An Ir substitutional on Zn (Ir_Zn) in indium gallium zinc oxide in R3m was studied in DD-RSH-CAM, where its zero-phonon line energy E_ZPL for capture of an electron by the defect with charge +3 equals 2.24 eV, its Franck-Condon shift d_FC for capture of an electron by a center of charge +3 equals 1.32 eV, its mean energy of the phonons coupled to electron capture by a center of charge +3 equals 82 meV, its lower bound on the HR factor for electron capture at charge +3 equals 16.2, its classical ΔE_b for nonradiative electron capture at charge +3 equals 0.16 eV and its photoluminescence peak energy for radiative recombination of a conduction-band electron with the defect in charge state +3 equals 0.92 eV. Within DD-PBE0 on HSE06 geometries, an interstitial H atom complexed with an interstitial F atom (Hᵢ–Fᵢ) in alpha-quartz silicon dioxide (charge -1, spin 1/2, about C1 symmetry, nucleus: O with 2 Si at 1.57 to 1.68 Å, 2.43 Å from the atom with the most spin) (remark: this charge is never the stable one) is found to have an isotropic hyperfine parameter a for ¹⁷O of -8.76 MHz, an axial component of the ¹⁷O hyperfine tensor, (A∥ − A_iso)/2 of -7.75 MHz, a C_Q(¹⁷O) of -5.39 MHz and a Voronoi spin population of the atom of 0.040 electrons.